Simulation summary

glassy S32Sb40Se28 / r²SCAN+rVV10 (remark: a learned potential made the glass) / mass per unit volume 4.621 g/cc / elastic modulus (E) 19.2 GPa / mean coordination 2.48 / mean bond length 2.560 angstrom / E_form -0.210 eV atom⁻¹